First-principles data

transition-state theory on rev-vdW-DF2//r²SCAN+rVV10 gives the reaction O-H* + BCl3 → O-BCl2* + HCl on amorphous SiO2 with 4.1 OH/nm² (1.45 nm² cell, gas at 10 Pa) (remark: this method missed its lab check on sticking probabilities; one patch of a glass that a learned potential made; the slab has a lower form) a log10 of the net rate per site in s⁻¹, ignoring competing reactions (150 °C) of 4.2, a log10 of the net rate per site in s⁻¹, ignoring competing reactions (250 °C) of 3.7, a log10 of the net rate per site in s⁻¹, ignoring competing reactions (350 °C) of 3.2 and a log10 of the net rate per site in s⁻¹, ignoring competing reactions (450 °C) of 2.7.